Bi4Cu3ThLaBa [Cc] / r2SCAN+rVV10 / shear modulus 43 GPa / Young's modulus 107 GPa
Bi6Ga12CdCs4P4 [I-43m] / DFT (r2SCAN) / net magnetic moment 0.00 μB/atom
Ge18Si5 [I-43m] / DFT (r2SCAN) / net magnetic moment 0.00 μB/atom
GaZn2CuSe4 [P-42m] / DFT (r2SCAN) / density 5.41 g/cm³ / cohesive energy 3.18 eV/atom
Co3CuO7 [P-1] / DFT (r2SCAN) / largest atomic moment 0.87 μB / magnetisation 0.48 T / size of the spin polarisation at Fermi level 99 % / lead of parallel spins over the best other order 5 meV per magnetic atom
SrCaNi2H6 [Fm-3m], (331) surface, no spin / DFT (r2SCAN) / surface energy 0.91 J/m2
strontium nickelate [C2/c], (111) surface, nonmagnetic calculation / r2SCAN+U+rVV10 (remark: may be polar) / surface energy 1.47 J/m2
ReWVTa [F-43m], spin-orbit: if heavy / the Boltzmann equation for a metal (on r2SCAN's electron-phonon coupling, with PBEsol's spin-orbit correction) / phonon-limited resistivity at 300 K 6.06 μΩ cm / phonon-limited resistivity at 300 K along the best direction in r2SCAN, with any correction for spin-orbit coupling 6.06 μΩ cm / ratio of the highest to the lowest resistivity by direction in r2SCAN, with any correction for spin-orbit coupling 1.00 / mean free path of electrons at 300 K in r2SCAN, with any correction for spin-orbit coupling 18.7 nm / Drude lifetime of the electrons at 300 K in r2SCAN, with any correction for spin-orbit coupling 20.9 fs / resistivity at 300 K of a square wire 8 nm wide in r2SCAN, with any correction for spin-orbit coupling 21.3 μΩ cm
Ba2GeP4 [I-42d] / DFT (r2SCAN) / formation energy -0.87 eV/atom
AlZnHgCuTe4 [I-4] / hybrid DFT (HSE06) / calculated least direct gap 1.52 eV
BaK3Si8 [P6/mmm] / DFT (r2SCAN) / net magnetic moment 0.00 μB/atom
WNb3O5 [Amm2] / DFT (r2SCAN) / volume 12.1 Å³/atom
Ga12ZnAs2Te13 [Cm] / DD-r2SCANH with spin-orbit coupling / calculated band gap 0.97 eV
thallous tungstate [Pnma] / r2SCAN, without spin-orbit coupling, at 300 K / density-of-states mass of the electrons 1.94 mₑ / density-of-states mass of the holes 5.58 mₑ
MoMgPb2O6 [Pnma] / Meep, on r2SCAN+U with the gap of HSE06 / wire-grid extinction ratio at 248 nm 27.8 dB / wire-grid transmittance at 248 nm 47 %
Ba6Sn2OS [P21/c] / DFT (r2SCAN) / bulk modulus 33 GPa